| compound | symmetry | method | remark | ΔE_f [eV atom⁻¹] |
|---|---|---|---|---|
| Fe₇Ni₂ | P3̄m1 | SOGGA11 | - | 0.03 |
| Ti2CoCu | P4/mmm | PBEsol | - | -0.23 |
| BeCd₆S₇ | R3 | optPBE-vdW | - | -0.79 |
| Cr₃Al₄In₄ | Cm | optB88-vdW | not the ground state; doubtful: it includes the strain energy of another functional's geometry | 0.26 |
| Ti3Si4Ge2 | C2 | PBEsol | - | -0.59 |
| Ta₂Sn | I4/mmm | AM05 | - | -0.05 |
| TaCoSi | F4̄3m | WC | - | -0.69 |
| RbVOCl₄ | C2 | rev-vdW-DF2 | - | -1.78 |
| ordered MgPbP₁.₅As₀.₅ | C2 | PBEsol | - | -0.08 |
| Rh6PdCu | C2 | HSE06 | doubtful: it includes the strain energy of another functional's geometry | 0.06 |
| Hf₆PtAl₂ | P6̄2m | r²SCAN | - | -0.53 |
| Pb₃CdSe₄ | I4/mmm | vdW-DF-cx | doubtful: it includes the strain energy of another functional's geometry | -0.57 |
| NaYPo2 | R-3m | PET-MAD-S 1.6 (machine-learned potential) | - | -1.29 |
| Ba4Zn6TlGaSn8 | I-42m | PET-OMat-S (machine-learned potential) | - | -0.40 |
| SrLaZn₂Si₂ | Pmma | PBEsol | - | -0.54 |
| MoCo₄Cu | I422 | PET-OMat-S (machine-learned potential) | - | 0.51 |